DFT results

| compound | theory | Hirshfeld charge on the Ti in the first product [e] | C-Cl distance (new bond in the second product) [Å] | C-Cl Mayer bond order (new bond in the second product) | Hirshfeld charge on the C in the second product [e] |
|---|---|---|---|---|---|
| gas-phase abstraction Ti(N(CH3)2)2Cl2 + CH3 → Ti(N(CH3)2)2Cl + CH3Cl | ωB97X-D3(BJ) | 0.46 | 1.77 | 0.97 | -0.08 |